Calculations on Ruddlesden-Popper FeSr2O4 with r²SCAN (remark: the magnetic order is undecided) yield a net magnetic moment μ of 0.55 Bohr magnetons per atom. With r²SCAN, we obtain for TmIrSn [P-62m] a ΔH_f of -0.94 eV/atom. Calculations on Mn2Au5 [C2/m] with phonons alone in PBEsol, with the spins held in order, at 300 K yield a phonon-limited electron mean free path at room temperature of 17.2 nm and a phonon-limited electrical resistivity at room temperature of 11.39 μΩ-cm. With r2SCANh, we obtain for hexagonal beryllium nitride a static k value of 17.5. With r2SCANh, we obtain for GaZnLuO4 [P2/m, no. 10] (remark: without LO-TO splitting) a top zone-centre optical mode of 679 cm-1. With r²SCAN, we obtain for PbHg2GeP4 [I-4, no. 82] a compression modulus of 64 GPa. Calculations on Ag2InGaO4 [P-3m1] (carriers: electrons) with PBEsol, with HSE06's band energies yield an acoustic-mode share of the resistance to electron transport, to the nearest 5 percent of 5 % and an electron density-of-states effective mass (HSE06) of 0.34 m_e. Calculations on ordered Mg0.25Cd0.75S [P-43m, no. 215] with the Wannier-Mott model (on r2SCAN's masses and permittivity) (remark: by the Wannier-Mott model) yield a calculated binding energy of the exciton associated with the optical gap of 0.08 eV.